Computed values

Compound & Space group & Case & Method & Computed band gap [eV] & experimental value \\
\hline
(100) ordered CdS0.2Se0.8 surface & I-4 & 4.8 Å thin film & HISS & 2.9 & - \\
(110) half-Heusler lithium zinc arsenide surface & F-43m & 8.3 Å thin film & HISS+SOC & 2.0 & bulk LiZnAs (F-43m): band gap 1.51 eV \\
(001) NiGaO3 surface & R-3 & 8.8 Å thin film & DFT-HSE06 & 1.9 & - \\
Au2Al & - & (110) film, about 8 Å thick, with Ga for the outermost Al & HSEsol & 0.0 & - \\